Computed values

Q: What does DFT-PBE give for Sb substituting for Mg in rutile MgF2 (P42/mnm) (under +1.5% of biaxial strain in the (001) plane, 1 in 8)?
A: The a-axis length is 4.754 Å, the lattice parameter c is 3.232 Å, the average nearest-neighbor distance at the 6-coordinate dopant site is 2.339 Å and the relative change in volume per atom is 5.687 %.

Q: What does SCAN give for the (001) surface of rock-salt MgS (Fm-3m) (10.4 Å film)?
A: The E_surf is 0.50 J/m2.

Task: estimate the DFT-PBEsol result for a substitutional Ti impurity at the Y site (Ti(Y)) in rock-salt yttrium nitride (1 of 16 replaced) (remark: doubtful).
Answer: energy of substitution 0.70 eV

Q: What does MACE-MPA-0 (machine-learned potential) give for HfTi₅N₆(100) (C2/m) (slab thickness = 9.0 Å)?
A: The E_surf is 2.51 J/m2.

Task: estimate the PBE0@PBE result for ordered Ge₀.₂Si₀.₈C (R3m).
Answer: theoretical width of the largest electronic gap close to EF 3.100 eV and theoretical gap between the highest occupied and lowest unoccupied levels 3.100 eV

Task: estimate the revPBE+D3(BJ) result for ordered ZnS₀.₆Se₀.₄ (Cm) (remark: doubtful: it includes the strain energy of another functional's geometry).
Answer: formation energy -0.79 eV atom⁻¹

Task: estimate the r2SCAN+D3(BJ) result for the (001) face of hessite (silver telluride) (slab thickness = 15.5 Å).
Answer: electron affinity (EA) 4.27 eV

Q: What does DFT-PBEsol give for a substitutional Cl impurity at the Te site (Cl(Te)) (site 2 of 2) in K₉Te₃H₂F (P-3m1) (1 of 6 replaced)?
A: The average nearest-neighbor distance at the 12-coordinate dopant site is 3.587 Å and the relative change in volume per atom is 3.007 %.

Task: estimate the BLYP result for InGa₂P₂As(100) (Imm2) (slab thickness = 4.0 Å) (remark: doubtful: it includes the strain energy of another functional's geometry).
Answer: E_surf 0.35 J/m2

Q: What does DFT (LDA) give for a neutral O monovacancy (V(O)) (5-fold site) in Ba₂BiTaO₆ (I4/m) (30-atom cell, chemical potentials of the pure elements) (remark: doubtful: it includes the strain energy of another functional's geometry)?
A: The E_form is 5.19 eV.

Q: What does DFT-PBE give for a substitutional Si impurity at the Sb site (Si(Sb)) in a sheet of GeBiSbTe₄ (1 of 4 replaced) (remark: doubtful)?
A: The vacuum work function is 4.97 eV.

Task: estimate the DFT (r2SCAN) result for β-Ga2O3 (C2/m).
Answer: theoretical lowest direct band-gap energy E_dir 3.052 eV
Measurements on it find a smallest direct gap of 4.9 eV (β, ARPES).

Task: estimate the DFT (LDA) result for NbWMoReS8 (Pmm2) (remark: doubtful: it includes the strain energy of another functional's geometry).
Answer: E_mix (ref. W₂MoReS₈ and Nb₂MoReS₈, both Pmm2) -13.64 meV/atom

Q: What does revPBE give for LuCoTeSe(11-20) (P3m1) (slab thickness = 7.5 Å)?
A: The DOS within ~0.2 eV of EF is 1.002 states/eV per atom.

Task: estimate the SCAN result for Mg₄AsBr₅ (P-62m).
Answer: hole eff. mass (directional harmonic avg.) 1.746 m0

Task: estimate the optB88-vdW result for GaAl₂P₃(11-20) (P3m1) (slab thickness = 3.9 Å) (remark: doubtful: it includes the strain energy of another functional's geometry).
Answer: E_surf 0.87 J/m2